Within r2SCAN+U, RbNaUBr6 (P-31c) is found to have an in-plane (ab) hole effective mass of 18 m₀.
Tl2Ag3(PO4)3 (C2/c) was studied in r2SCAN meta-GGA, where its effective hole mass along a direction tilted 18° from the normal to the b–c plane equals 4.2 m₀, its hole effective mass along the b axis equals 31 m₀ and its hole effective mass at 18° from the c axis equals 43 m₀.